Simulation summary

crystal; space group; case; theory; result
Ca2NiN2; No. 12; -0.5% strain applied along the [010] axis; DFT (r2SCAN); density of states within about 0.2 eV of the Fermi energy 0.250 states/eV per atom
Cr2B; Fddd; +3.6% biaxial strain in the (001) plane, other dimensions held; r2SCAN+rVV10; density of states within about 0.4 eV of the Fermi energy 0.805 states/eV per atom
Zn2Sn2P3Sb; No. 5; -; r2SCAN0; calculated E_g (direct) 1.814 eV
LuIn2; P6/mmm; -; DFT (PBEsol); heat of formation -0.4 eV/atom
SbIn3S4Te2; No. 8; +0.8% strain applied along the [001] axis; hybrid DFT (HSE06); maximum first-shell bond length around tellurium 3.022 Å
YRh2B2C; No. 139; at a pressure of 20 GPa; PET-OMat-S (machine-learned potential); lowest ω_opt(Γ) (< 0 if imaginary) 106.1 1/cm
IrNi; I41/amd; -; SevenNet-0 (machine-learned potential); compression modulus 280 GPa
CoRhAs2; No. 164; -; DFT (r2SCAN); "polycrystalline longitudinal sound velocity 5.589 km/s; shear sound speed (polycrystalline) 2.903 km/s; Debye temperature (elastic) 394.6 K"